First-principles data

compound; symmetry; case; theory; result; experimental value
β-Sn; -; -; DFT-PBEsol; minimum optical phonon frequency ω_min at the Γ point (imaginary modes negative) 44.70 1/cm; -
La3BiAl2O9; P4/mmm; -; MACE-MPA-0 (machine-learned potential); minimum optical phonon frequency ω_min at the Γ point (imaginary modes negative) -295.3 1/cm; -
LaLuO3; P3m1; -; SevenNet-l3i5 (machine-learned potential); minimum optical phonon frequency ω_min at the Γ point (imaginary modes negative) 89.53 1/cm; -
MgI2; -; free-standing 2D crystal; PET-OMat-S (machine-learned potential); minimum optical phonon frequency ω_min at the Γ point (imaginary modes negative) 37.66 1/cm; -
ordered CuIn0.5Ga0.5O2; P-3m1; +1.2% (0001) biaxial strain; DFT-PBE; minimum optical phonon frequency ω_min at the Γ point (imaginary modes negative) 43.38 1/cm; -
NaCl-type AgCl; -; strained +4.5% in shear between [001] and [110]; DFT-PBEsol; "minimum optical phonon frequency ω_min at the Γ point (imaginary modes negative) 109.2 1/cm; mean clamped-ion dielectric constant 5.479; directionally averaged long-wavelength refractive index 2.341"; "unstrained AgCl (Fm-3m): electronic permittivity 4.04 (square of refractive index); unstrained AgCl (cubic, Fm-3m): refractive index 2.0224 (at 1000 nm)"
Ga4PN3; P-43m; -; GFN1-xTB (tight binding); minimum optical phonon frequency ω_min at the Γ point (imaginary modes negative) 103.9 1/cm; -
Lu3InS4; Pm-3m; -; DFT-PBE; minimum optical phonon frequency ω_min at the Γ point (imaginary modes negative) 41.80 1/cm; -